| Crystal | Space group | Case | Functional | Net moment [μB/atom] |
|---|---|---|---|---|
| MnFePt3Ni3 | P4mm | - | WC | 1.2 |
| L12 Fe3Ni | Pm-3m | -1% uniaxial strain along [001] | DFT (PBEsol) | 1.5 |
| cubic Cs2CuF6 | Fm-3m, cubic | -3% biaxial strain in the (001) plane | rSCAN | 0.1 |
| monoclinic Mo3FeN4 | P2/m, monoclinic | - | DFT (PBE) | 0.3 |